Q: What does r2SCAN+rVV10 give for Tl2AsGeH (space group P21/m)?
A: The electronic density of states near the Fermi level (within about 0.2 eV) is 0.183 states/eV per atom.

Task: estimate the PET-MAD-S 1.6+D3(BJ) (machine-learned potential) result for Ag5FI4 (space group I4/mmm).
Answer: volume per atom 27 Å3/atom